Calculated properties

SrYIr4 intermetallic in F-43m was studied in HISS, where its mean atomic volume equals 18.1 Å3/atom.

MoPt2Se4Te2 in C2/m was studied in optPBE-vdW, where its E_form equals -0.23 eV per atom.